r2SCAN meta-GGA predicts that the (100) surface of CdZnO2 (Pna21) has a surface energy of 0.96 J/m².
r²SCAN+rVV10 predicts that the (101) facet of MgAl2Te4 (I-42m) has a surface energy of 0.51 J/m².
r²SCAN+rVV10 predicts that the (100) facet of double perovskite Cs2AgGaBr6 (Fm-3m) has a surface energy of 0.22 J/m².
r²SCAN+U predicts that the (001) facet of orthorhombic perovskite samarium orthoferrite has a surface energy of 1.46 J/m².
r2SCAN meta-GGA gives the (001) facet of YZr4N6 (Cmcm) a surface energy of 1.78 J/m².
r²SCAN+rVV10 predicts that the (10-17) facet of ordered RbBr0.5Cl2.5 (R-3m) has a surface energy of 0.27 J/m².
DFT (PBEsol) gives the (210) surface of WPtP (Pnma) a surface energy of 1.39 J/m².
r²SCAN+rVV10 gives the (103) facet of LiThSb2 (P4/nmm) a surface energy of 0.98 J/m².
r2SCAN meta-GGA gives the (130) facet of Ga2Sn2O7 (I4/m) a surface energy of 1.11 J/m².
r2SCAN meta-GGA predicts that the (100) facet of erbium orthoborate (ErBO3) (P-1) has a surface energy of 1.13 J/m².
r2SCAN meta-GGA gives the (310) facet of Li3AuZnAlAs3 (C222_1) (another cut) a surface energy of 0.56 J/m².
r2SCAN meta-GGA predicts that the (130) facet of cadmium diarsenide (CdAs2) (C222_1) has a surface energy of 0.39 J/m².
r²SCAN+U predicts that the (110) facet of triclinic nickel metavanadate has a surface energy of 0.56 J/m².
r2SCAN meta-GGA gives the (01-13) facet of CsHg2AlSe4 (P3_121) a surface energy of 0.26 J/m².
r2SCAN meta-GGA predicts that the (11-3) facet of Co2Ni13 (P-1) has a surface energy of 2.17 J/m².
r2SCAN meta-GGA predicts that the (213) facet of ThSi2-type barium digermanide has a surface energy of 0.55 J/m².
r²SCAN+rVV10 predicts that the (121) facet of GaSbS4 (I-4) (remark: may be polar) has a surface energy of 0.40 J/m².
r2SCAN meta-GGA predicts that the (201) facet of Nb5TcNi2B6 (Cm) (no spin) has a surface energy of 3.23 J/m².
r²SCAN+rVV10 predicts that the (11-1) surface of Ag3Au3Ge10P12 (C2) (remark: may be polar) has a surface energy of 1.03 J/m².
r²SCAN+rVV10 predicts that the (001) facet of CaCu2SnGeTe4 (P1) has a surface energy of 0.45 J/m².
r2SCAN meta-GGA predicts that the (011) facet of YTiNbO6 (P2_1/c) has a surface energy of 1.18 J/m².
r2SCAN meta-GGA predicts that the (110) surface of Y2Ti3O9 (Pnma) has a surface energy of 1.30 J/m².
r²SCAN+rVV10 gives the (01-13) facet of Sb4AsTe4 (P-3m1) a surface energy of 0.32 J/m².
r2SCAN meta-GGA gives the (110) facet of Ca2CuZnAl2Sb2O12 (P4_2/n) a surface energy of 1.70 J/m².